DFT results

thortveitite-type Ca2As2O7 [C2/m], selenium atom occupying an oxygen lattice site (Se_O) (site 1 of 3), 1 in 21 by r²SCAN (remark: doubtful: the cell's symmetry or starting geometry may have kept it from a lower structure) -> theoretical widest gap near the Fermi level 2.393 eV, theoretical gap between filled and empty levels 2.393 eV